Calculated properties

PBEsol on HSE06 geometries gives interstitial H (charge +1; 0.9 Å into the amorphous InGa3Zn2O8 from the interface; nearest its centre are H at 0.0 Å, O at 1.0 Å and O at 1.6 Å) in a stack of amorphous HfO2 on amorphous InGa3Zn2O8 (remark: atoms' shifts narrowly missed their lab check; one small model of the interface) a Zn 2p ΔBE due to the defect (initial state, single atom, r = 2.7 Å from the defect centre) of 0.13 eV, a Ga 2p ΔBE due to the defect (initial state, single atom, r = 2.7 Å from the defect centre) of 0.17 eV, a Hf 4f ΔBE due to the defect (initial state, single atom, r = 2.7 Å from the defect centre) of 0.21 eV, an O 1s ΔBE due to the defect (initial state, single atom, r = 2.8 Å from the defect centre) of 0.31 eV, an O 1s ΔBE due to the defect (initial state, single atom, r = 2.9 Å from the defect centre) of 0.16 eV and a Ga 2p ΔBE due to the defect (initial state, single atom, r = 3.3 Å from the defect centre) of 0.19 eV.